crystal & symmetry & case & theory & remark & result \\
\hline
monoclinic Ga6AlN2As5 & Cm & - & HSE06 & - & shortest distance from Ga to its first shell of neighbours 2.004 Å; longest distance from Ga to its first shell of neighbours 2.446 Å \\
monoclinic Ir2Ga5 & C2/c & - & r2SCAN & - & shortest distance from Ga to its first shell of neighbours 2.463 Å; longest distance from Ga to its first shell of neighbours 3.034 Å \\
monoclinic In3GaAl2As6 & Cm & - & HSE06 & - & shortest distance from Ga to its first shell of neighbours 2.449 Å; longest distance from Ga to its first shell of neighbours 2.496 Å \\
rhombohedral Ga4SbBi3 & R3m & under +2.25% shear between [1-100] and [0001] & r2SCAN & doubtful: the differences between the cells may be largely numerical noise or rounding & shortest distance from Ga to its first shell of neighbours 2.664 Å; longest distance from Ga to its first shell of neighbours 2.751 Å \\
monoclinic InGa4N5 & Cm & - & r2SCAN & - & shortest distance from Ga to its first shell of neighbours 1.931 Å; longest distance from Ga to its first shell of neighbours 1.973 Å \\
In3Ga3PSb5 & Pm & - & r2SCAN & - & shortest distance from Ga to its first shell of neighbours 2.618 Å; longest distance from Ga to its first shell of neighbours 2.695 Å \\
In6Al3GaP10 & Pm & - & HSE06 & - & shortest distance from Ga to its first shell of neighbours 2.361 Å; longest distance from Ga to its first shell of neighbours 2.447 Å \\
monoclinic gallium(III) selenide & - & - & HSE06 & - & shortest distance from Ga to its first shell of neighbours 2.337 Å; longest distance from Ga to its first shell of neighbours 2.472 Å \\
triclinic MgGa2SSe3 & P1 & uniaxially strained by -1% along [001] & HSE06 & doubtful: two programs disagree under PBEsol & shortest distance from Ga to its first shell of neighbours 2.293 Å \\
monoclinic Sb2Ga2Se3Te3 & P2/m & - & r2SCAN+D3(BJ) & - & shortest distance from Ga to its first shell of neighbours 2.538 Å; longest distance from Ga to its first shell of neighbours 2.987 Å \\